Computed values

MoN (space group P6$_3$/mmc), O-for-N substitution (O$_{N}$), 25% O; rev-vdW-DF2; DOS near E$_F$ (about ±0.4 eV) 0.585 states/eV per atom
TaW$_3$GeSi$_7$ (space group Cm), neutral vacant W site (Va$_{W}$) (site 2 of 3), 36-atom cell; r2SCAN+SOC; DOS near E$_F$ (about ±0.4 eV) 0.216 states/eV per atom
NbSnSe$_4$ (space group P$\bar{3}$m1), neutral vacant Sn site (Va$_{Sn}$), 24-atom cell; r2SCAN; DOS near E$_F$ (about ±0.4 eV) 0.669 states/eV per atom
NiCu (space group Pm$\bar{3}$m), Ge-for-Cu substitution (Ge$_{Cu}$), 25% Ge; LDA (VWN); DOS near E$_F$ (about ±0.4 eV) 0.603 states/eV per atom
GeSi$_5$C$_5$Sn (space group P3m1); GFN1-xTB (tight binding); DOS near E$_F$ (about ±0.4 eV) 0.079 states/eV per atom
AgAl$_3$ (space group P4/mmm), neutral vacant Al site (Va$_{Al}$) (next to 12 Al), under -1% of biaxial strain in the (001) plane, 32-atom cell; PBE (remark: doubtful: the k-mesh, or the interpolation on it, may be too coarse); DOS near E$_F$ (about ±0.4 eV) 0.362 states/eV per atom
Mg$_3$PdCu$_8$ (space group P$\bar{4}$m2); PBEsol; DOS near E$_F$ (about ±0.4 eV) 0.338 states/eV per atom
Ti$_3$Se$_4$ (space group P6$_3$/m), neutral vacant Se site (Va$_{Se}$) (6-fold site), 28-atom cell; GFN1-xTB (tight binding) (remark: doubtful: it relaxed to a cell whose proportions differ from the given one's by over 8%); DOS near E$_F$ (about ±0.4 eV) 2.420 states/eV per atom
CuOsO$_3$ (space group R$\bar{3}$c); LDA; DOS near E$_F$ (about ±0.4 eV) 0.695 states/eV per atom
rock-salt ZrN (space group Fm$\bar{3}$m), neutral vacant Zr site (Va$_{Zr}$), 32-atom cell; PBE; DOS near E$_F$ (about ±0.4 eV) 0.317 states/eV per atom
Sn (space group P63/mmc); TPSS; DOS near E$_F$ (about ±0.4 eV) 0.092 states/eV per atom
TiHfCN (space group R3m); PBEsol; DOS near E$_F$ (about ±0.4 eV) 0.278 states/eV per atom
PtNiGeSi (space group Pm), Co-for-Pt substitution (Co$_{Pt}$) (next to 2 Ge, 2 Ni, 2 Pt and 4 Si), 1 in 8; PBE; DOS near E$_F$ (about ±0.4 eV) 0.339 states/eV per atom
Nb4BCP2 (space group P-3m1); PBE; DOS near E$_F$ (about ±0.4 eV) 0.268 states/eV per atom
ZrSnTe$_4$ (space group P$\bar{3}$m1), Nb-for-Sn substitution (Nb$_{Sn}$), 1 in 4; rev-vdW-DF2; DOS near E$_F$ (about ±0.4 eV) 0.488 states/eV per atom
CsCl-type MnHg, neutral Mn antisite on the Hg site (Mn$_{Hg}$), 32-atom cell; revTPSS; DOS near E$_F$ (about ±0.4 eV) 0.624 states/eV per atom; spin polarization near E$_F$ -8.47 %; net spin magnetization integrated over the cell 3.803 μB; highest spin moment of any atom 3.962 μB
TaSiAs (space group P4/nmm), Mn-for-Ta substitution (Mn$_{Ta}$), 1 in 8; r2SCAN; DOS near E$_F$ (about ±0.4 eV) 0.231 states/eV per atom; spin polarization near E$_F$ -3.26 %; net spin magnetization integrated over the cell 2.792 μB; highest spin moment of any atom 3.177 μB
ZnSiPAs (space group R3m); rev-vdW-DF2; DOS near E$_F$ (about ±0.4 eV) 0.260 states/eV per atom
Mn$_2$Al$_2$PbGe (space group P4mm), Mo-for-Mn substitution (Mo$_{Mn}$), 12.5% Mo; PBE; DOS near E$_F$ (about ±0.4 eV) 0.440 states/eV per atom; spin polarization near E$_F$ -11.13 %; net spin magnetization integrated over the cell 15.85 μB; highest spin moment of any atom 2.585 μB
dhcp Al (space group P6$_3$/mmc), neutral Al interstitial (Al$_{i}$), 48-atom cell; r2SCAN+rVV10 (remark: doubtful); DOS near E$_F$ (about ±0.4 eV) 0.412 states/eV per atom
WP (space group P-6m2), neutral P vacancy, 36-atom cell; optB88-vdW; DOS near E$_F$ (about ±0.4 eV) 0.464 states/eV per atom
IrPd$_2$NiGe$_2$ (space group P2$_1$/m); vdW-DF-cx; DOS near E$_F$ (about ±0.4 eV) 0.398 states/eV per atom
Co$_3$NiSi$_8$ (space group I4/mmm), neutral O at an interstitial site (O$_{i}$), 24-atom cell; r2SCAN; DOS near E$_F$ (about ±0.4 eV) 0.221 states/eV per atom
Ta$_2$WC$_3$ (space group P2$_1$/m), neutral W antisite on the Ta site (W$_{Ta}$) (site 2 of 2), 24-atom cell; PBEsol; DOS near E$_F$ (about ±0.4 eV) 0.396 states/eV per atom
HfZrS2Te2 (space group P3m1), I substituting for Te (next to 3 Hf), 25% I; PBE; DOS near E$_F$ (about ±0.4 eV) 0.378 states/eV per atom
Ge$_2$PbC$_3$ (space group P3m1), neutral vacant C site (Va$_{C}$) (site 2 of 3), 24-atom cell; TPSS; DOS near E$_F$ (about ±0.4 eV) 0.210 states/eV per atom
Ti4CrMoN6 (space group C2/m); PBE; DOS near E$_F$ (about ±0.4 eV) 0.445 states/eV per atom; spin polarization near E$_F$ 1.74 %; highest spin moment of any atom 2.119 μB
TiCoSi (space group Pnma); r2SCAN; DOS near E$_F$ (about ±0.4 eV) 0.736 states/eV per atom
KRbWCl6 (space group F-43m), V substituting for W, 1 in 4; PBEsol; DOS near E$_F$ (about ±0.4 eV) 0.721 states/eV per atom; spin polarization near E$_F$ 13.44 %; net spin magnetization integrated over the cell 1.902 μB; highest spin moment of any atom 1.785 μB
CuTe2 (space group Pa-3); optB88-vdW; DOS near E$_F$ (about ±0.4 eV) 0.621 states/eV per atom
spinel CuCo$_2$S$_4$; PBEsol; DOS near E$_F$ (about ±0.4 eV) 0.490 states/eV per atom
W$_3$Al (space group Immm); r2SCAN; DOS near E$_F$ (about ±0.4 eV) 0.572 states/eV per atom